Computed values

PBEsol on HSE06 geometries gives the oxygen self-interstitial (O_i) in monoclinic InGaZnO4 (IGZO) in P2/m (Ga and Zn ordered in rows, charge -1, spin 1/2, about Cs symmetry, nucleus: In with 6 O at 2.12 to 2.24 Å, 5.96 Å from the atom with the most spin, mean of 2 alike) (remark: this charge is never the stable one; the state is in doubt; the isotropic part lacks core polarization) a ¹¹⁵In isotropic hyperfine constant of -3.73 MHz and a b(¹¹⁵In) (A∥ = a + 2b) of 1.57 MHz.
PBEsol on HSE06 geometries predicts that indium-site calcium (Ca_In) in c-indium(III) oxide (charge +1, spin 1, on the In site with 6 O at a mean 2.18 Å, about Ci symmetry, nucleus: In with 6 O at 2.12 to 2.32 Å, 4.81 Å from the atom with the most spin, mean of 2 alike) (remark: a lower, rearranged state exists; the isotropic part lacks core polarization) has a ¹¹⁵In isotropic hyperfine constant of -35.6 MHz and a b(¹¹⁵In) (A∥ = a + 2b) of 1.26 MHz.